Calculated properties

a 5-layer stack of MoS2 in AbA BcB CbC BcB CbC stacking, sites lettered from the bottom, anions in capitals; optB86b-vdW (remark: not checked against measurements); valence band maximum relative to the vacuum above -5.524 eV; conduction band minimum relative to the vacuum above -4.548 eV
amorphous multicomponent oxide with In, Ga and Zn cations in a mole ratio of 10:1:1, In atom (bonded to 5 O and 1 H; to 6 O without the defect; 2.04 Å from the defect) at an O vacancy holding two H (charge +2; as one H on metal and a hydroxyl; the missing O was bonded to 3 In; nearest metals In at 1.8 Å, In at 2.3 Å, In at 2.3 Å, In at 3.2 Å and In at 3.6 Å); LAK on r2SCAN geometries (remark: such values missed their lab check, which had only other elements; a learned potential made the glass); quadrupole coupling C_Q of ¹¹⁵In -160 MHz